| crystal | case | functional | remark | total electron-impact ionization cross section Q_ion(100 eV) [Å²] | total electron-impact ionization cross section Q_ion(200 eV) [Å²] | total electron-impact ionization cross section Q_ion(500 eV) [Å²] | total electron-impact ionization cross section Q_ion(1000 eV) [Å²] |
|---|---|---|---|---|---|---|---|
| gaseous PHF2 | name: difluorophosphine | binary-encounter-Bethe (BEB) theory on Hartree-Fock orbitals with an ωB97M-V threshold | not checked against measurements | 4.96 | 4.33 | 2.76 | 1.73 |
| gaseous RuHCl2 | name: dichlorohydridoruthenium | binary-encounter-Bethe (BEB) theory on Hartree-Fock orbitals with an ωB97M-V threshold | not checked against measurements; Hartree-Fock's electronic state may differ from DFT's | 10.8 | 8.58 | 5.06 | 3.07 |
| gaseous TaF4(NH2) | name: amidotetrafluorotantalum | binary-encounter-Bethe (BEB) theory on Hartree-Fock orbitals with an ωB97M-V threshold | not checked against measurements; Hartree-Fock's electronic state may differ from DFT's | 9.10 | 8.37 | 5.53 | 3.52 |
| gaseous GaBr3(SMe2) | name: tribromo(dimethyl sulfide)gallium | binary-encounter-Bethe (BEB) theory on Hartree-Fock orbitals with an ωB97M-V threshold | not checked against measurements | 21.8 | 16.8 | 9.75 | 5.92 |
| gaseous ReOF4 | name: tetrafluorooxorhenium | binary-encounter-Bethe (BEB) theory on Hartree-Fock orbitals with an ωB97M-V threshold | not checked against measurements; Hartree-Fock's electronic state may differ from DFT's | 8.05 | 7.64 | 5.17 | 3.33 |
| gaseous CH3Cl | name: chloromethane | binary-encounter-Bethe (BEB) theory on Hartree-Fock orbitals with an ωB97M-V threshold | not checked against measurements | 6.13 | 4.77 | 2.74 | 1.65 |
| gaseous WOF4(NHMe2) | name: (dimethylamine)tetrafluorooxotungsten | binary-encounter-Bethe (BEB) theory on Hartree-Fock orbitals with an ωB97M-V threshold | not checked against measurements; Hartree-Fock's electronic state may differ from DFT's | 15.1 | 13.4 | 8.64 | 5.44 |
| gaseous Pb(OH)4 | name: tetrahydroxolead | binary-encounter-Bethe (BEB) theory on Hartree-Fock orbitals with an ωB97M-V threshold | not checked against measurements; too low, as an outer core shell is left out | 9.83 | 8.41 | 5.23 | 3.24 |
| gaseous SnOCl | name: chlorooxotin | binary-encounter-Bethe (BEB) theory on Hartree-Fock orbitals with an ωB97M-V threshold | not checked against measurements | 7.68 | 5.99 | 3.47 | 2.09 |
| gaseous TaO(OH)3 | name: trihydroxooxotantalum | binary-encounter-Bethe (BEB) theory on Hartree-Fock orbitals with an ωB97M-V threshold | not checked against measurements; Hartree-Fock's electronic state may differ from DFT's | 10.3 | 8.92 | 5.62 | 3.50 |